Computed values

We ran r2SCAN on the (10-10) surface of InGaAlAs3 (P63mc) (3.5 Å film) and found that its avg. NN distance r_NN is 2.431 Å, its separation of the film's two opposite outermost atomic planes is 2.251 Å and its smallest interatomic separation is 2.399 Å.